Simulation summary

## RbGe3TaO9 in P-6c2
r2SCAN results
hull distance: 7 meV/atom
E_coh: 5.49 eV/atom
density: 4.73 g/cm^3
spin-orbit-corrected formation energy per atom: -2.212 eV/atom

## K2Zn(H2P2O7)2·2H2O in P-1
r2SCAN results
hull distance: 0.0 meV/atom
E_coh: 4.48 eV/atom
density: 2.48 g/cm^3

## Sm3IrO7 in Pm
r2SCAN results
remark: 4f levels left out
hull distance: 2 meV/atom
density: 8.39 g/cm^3
net moment of the non-4f electrons: 0.00 μB per formula unit
spin-orbit-corrected formation energy per atom: -2.869 eV/atom

## Sr2NiN2 in I4/mmm
r2SCAN results
hull distance: 0.0 meV/atom
E_coh: 4.29 eV/atom
density: 4.79 g/cm^3